Calculated properties

r²SCAN run on CuNi3O6 (space group R3) finished: largest atomic moment = 1.33 μB, magnetisation = 0.13 T, size of the spin polarisation at Fermi level = 100 %, lead of parallel spins over the best other order = -24 meV per magnetic atom
r²SCAN run on Mn₄Bi₂N (space group I4₁/amd, #141) finished: largest atomic moment = 3.49 μB, magnetisation = 0.00 T, size of the spin polarisation at Fermi level = 0.0 %, lead of parallel spins over the best other order = -168 meV per magnetic atom
r²SCAN run on Ag₂OsBr₆ (space group R-3, #148) finished: largest atomic moment = 1.16 μB, magnetisation = 0.00 T
r²SCAN run on CuCr₂O₄(SO₄)₂ (space group P-1, #2) finished: largest atomic moment = 2.17 μB, magnetisation = 0.05 T, lead of parallel spins over the best other order = -86 meV per magnetic atom
r²SCAN run on EuPt₂As₂ (space group P4/nmm, #129) finished: largest atomic moment = 6.78 μB, magnetisation = 0.00 T, size of the spin polarisation at Fermi level = 0.0 %, lead of parallel spins over the best other order = -11 meV per magnetic atom
r²SCAN run on Li₃CrH₆ (space group R-3, #148) finished: largest atomic moment = 2.10 μB, magnetisation = 0.00 T, lead of parallel spins over the best other order = -6 meV per magnetic atom
r²SCAN run on NaPbCu2F7 (space group Cc) finished: largest atomic moment = 0.76 μB, magnetisation = 0.00 T, lead of parallel spins over the best other order = -12 meV per magnetic atom
r²SCAN run on U5ZrC3 (space group P3m1) (remark: the magnetic order is undecided) finished: largest atomic moment = 0.42 μB, magnetisation = 0.00 T, size of the spin polarisation at Fermi level = 0.0 %, lead of parallel spins over the best other order = -0.8 meV per magnetic atom
GGA-PBE run on TiMnFe4Si2 (space group R-3m) finished: largest atomic moment = 2.51 μB, magnetisation = 0.39 T, size of the spin polarisation at Fermi level = 100 %, lead of parallel spins over the best other order = 2 meV per magnetic atom
r²SCAN run on Co4InAs3 (space group Imm2) finished: largest atomic moment = 0.66 μB, magnetisation = 0.00 T, size of the spin polarisation at Fermi level = 0.0 %
r²SCAN run on Ce₂MgNi₂ (space group P4/mbm, #127) (remark: the magnetic order is undecided) finished: largest atomic moment = 0.50 μB, magnetisation = 0.13 T, size of the spin polarisation at Fermi level = 34 %, lead of parallel spins over the best other order = 4 meV per magnetic atom
r²SCAN run on Cs₄Pu₃O₁₂ (space group Immm, #71) finished: largest atomic moment = 1.75 μB, magnetisation = 0.00 T, lead of parallel spins over the best other order = -25 meV per magnetic atom